| compound | symmetry | case | functional | remark | result |
|---|---|---|---|---|---|
| GaAs (F-43m) with Sn on 6.25% of the As sites (1.4×10²¹ cm⁻³) | - | periodic array of neutral dopants, at the undoped r2SCAN lattice, no spin-orbit coupling | LAK on r2SCAN geometries | the same calculation in HSE06 missed its lab check | calculated E_g(doped) − E_g(undoped), taken between host-like band edges -0.235 eV |
| bond scission of adsorbed CH₂OH that gives CHOH* and H* on rhodium (100) | - | - | harmonic transition-state theory on r2SCAN+rVV10//rev-vdW-DF2 | the same calculation in rev-vdW-DF2 missed its lab check on barriers | log10(k_1/s⁻¹), forward step, T = 200 °C 12.0; log10(k_1/s⁻¹), forward step, T = 300 °C 12.2; log10(k_1/s⁻¹), forward step, T = 400 °C 12.4; base-10 logarithm of the per-site reverse rate constant in s⁻¹ at 300 °C and unit coverages 7.0 |
| gaseous InMe2(OCH2CF3) | - | name: dimethyl(2,2,2-trifluoroethoxo)indium | binary-encounter-Bethe (BEB) theory on G0W0 levels//ωB97X-D3(BJ) | not checked against measurements | Maxwell-averaged electron ionisation rate coefficient ⟨σv⟩ at T_e = 2 eV 3.2e-16 m³/s; Maxwell-averaged electron ionisation rate coefficient ⟨σv⟩ at T_e = 3 eV 2.8e-15 m³/s; Maxwell-averaged electron ionisation rate coefficient ⟨σv⟩ at T_e = 5 eV 2e-14 m³/s; Maxwell-averaged electron ionisation rate coefficient ⟨σv⟩ at T_e = 10 eV 1.1e-13 m³/s |
| ZnTe | F-43m | Ni on Zn's site, net spin 2 μB at charge 0 and 1 μB at charge -1 | HISS | such values missed their lab check | emission bandwidth at 0 K for electron capture by a center of charge 0 0.12 eV; photoluminescence linewidth at 0 K for recombination of a valence-band hole with the defect in charge state -1 0.12 eV |
| amorphous indium gallium zinc oxide with an atomic ratio of In:Ga:Zn = 1:2:1 | - | O atom (bonded to 1 In, 1 Ga and 1 Zn; 2.90 Å from the defect) at an O vacancy holding one H (charge -1; as H on metal; the missing O was bonded to 1 In and 2 Ga; nearest metals Ga at 1.9 Å, In at 2.0 Å, Ga at 2.5 Å, Zn at 2.7 Å and In at 3.1 Å) | r2SCAN meta-GGA | such values missed their lab check; a learned potential made the glass; metals trap two of the electrons, and in HSE06 such forms are almost never as stable as charge +1; includes a lasting rearrangement of the glass | ¹⁷O quadrupole coupling C_Q (eQV_zz/h) 4.83 MHz; quadrupole asymmetry parameter η 0.87 |
| monoclinic HfO2 | P21/c | Lu on Hf's site next to W on Hf's site, charge -1, spin 1, about C1 symmetry, nucleus: O with 1 W at 1.99 Å, 1 Hf at 2.03 Å and 1 Lu at 2.27 Å, 1.99 Å from the atom with the most spin | PBEsol on HSE06 geometries | - | isotropic part of the ¹⁷O hyperfine tensor 1.25 MHz; ¹⁷O anisotropic HFCC A_aniso (A∥ = A_iso + 2A_aniso) -2.55 MHz; ¹⁷O C_Q -2.36 MHz; integrated spin magnetization in the atom's Voronoi volume 0.070 electrons |
| La₂O₃(0001) (hexagonal, hydroxylated, 10.0 OH/nm²) | - | Al atom (in AlClHO; bonded to O and Cl, and to 2 O of the surface) of the adsorbed product of the step O-AlCl2* + H2O → O-AlCl(OH)* + HCl (earlier: AlCl3 monomer binds at O-H and loses Cl as HCl), adsorbed at a surface density of 0.83 × 10¹⁴ per cm² | PBEsol ΔSCF on r2SCAN+rVV10 geometries | not checked against measurements; one of several forms of this termination; the surface is metastable, as it has a lower form; the product may have lower forms; a little less sure, as it converged slowly | Al 2p3/2 BE shift from Al with 3 bonded Cl neighbors in AlCl₃ vapor -5.11 eV |
| transition state of the gas-phase abstraction Ti(CH3CH(CH3)O)4 + H → Ti(CH3CH(CH2)O)(CH3CH(CH3)O)3 + H2 | - | reaction path with 2S+1 = 2 | ωB97X-D3(BJ) | - | breaking C–H bond length 1.40 Å; Mayer bond order of the breaking C–H bond 0.42; H–H distance of the bond being formed 0.92 Å; Mayer bond-order index for the developing H-H bond 0.55 |
| Ge₄SeS₃ | P1̄, No. 2 | interstitial Al, ordered phase of the alloy | DD-RSH-CAM | - | shortest Al–S bond length, q = +3 2.25 Å; shortest Al–S bond length, q = +1 2.24 Å |
| amorphous In-Zn oxide (In:Zn = 1:2) | - | O atom (neighbours In at 2.04 Å (which has 5 O), In at 2.10 Å (6 O), In at 2.20 Å (5 O), Zn at 2.40 Å (5 O)), defect-free, quenched sample 4, 1 eV broadening, energy scale calibrated to ZnO's measured peak | r2SCAN with a full core hole | not checked against measurements; a learned potential made the glass | X-ray absorption cross-section σ at O K-edge peak 1 of 5 0.82 Mb; O K-edge XAS peak cross-section (peak 2 of 5) 0.70 Mb; oxygen K-edge X-ray absorption cross section at peak 3 of 5 0.69 Mb; cross section at the 4th of 5 maxima in the O K-edge XANES 0.71 Mb; cross section at the 5th of 5 maxima in the O K-edge XANES 0.38 Mb |
| ferroelectric o-phase (Pca21) Hf₀.₅Zr₀.₅O₂ (001) layer between two grounded Zr (0001) contacts | - | 8 cation planes thick, ordered alloy, hcp Zr strained to fit the film, abrupt single-domain model, polarization counted from cubic fluorite, polarized from bottom to top, with one O moved from the film's outermost layer into the electrode at the bottom interface, one per 79 Å², neutral cell, planes counted from the interface that the polarization points away from | r2SCAN+rVV10 | not checked against measurements; the electrode is strained by up to 6.6%; an electrode reconstructed | mean cation Bader charge q_Bader in cation plane 7 2.66 e; mean cation Bader charge q_Bader in cation plane 8 2.01 e |
| H-saturated diamond(111) surface with each top C bearing one H | - | etch step (*C)3CH + F(g) → (*C)3C• + HF(g) (F• taking H), 0.88 nm² surface cell | r2SCAN+rVV10 | this method missed its lab check on barriers; no saddle was found; semilocal DFT tends to lower or remove radicals' barriers | energy barrier from the start of the reaction path 0.00 eV; overall activation barrier including product desorption (maximum energy increase from any state to a subsequent one) 0.49 eV |